First-principles data

amorphous In-Ga-Zn oxide (In:Ga:Zn = 3:1:2), O atom (neighbours Zn at 1.83 Å (which has 3 O), In at 2.09 Å (5 O), In at 2.11 Å (6 O); 2.98 Å from the defect) at an O vacancy (charge +2; the missing O was bonded to 2 In and 2 Zn; nearest metals Zn at 1.9 Å, In at 2.2 Å, In at 2.3 Å, Zn at 2.5 Å and In at 3.6 Å), 1 eV broadening, energy scale calibrated to ZnO's measured peak | r2SCAN with a full core hole (remark: such values missed their lab check; a learned potential made the glass) | O K-edge XANES peak energy (peak 5 of 5) 546.4 eV
gas-phase dissociation Zr(NMe2)3⁻ → Zr(NMe2)2 + NMe2⁻ | ωB97M-V//ωB97X-D3(BJ) (remark: not checked against measurements; a ground state's spin is unsure; spin-contaminated; more diffuse functions might bind the anion more) | dissociation energy at 0 K 3.46 eV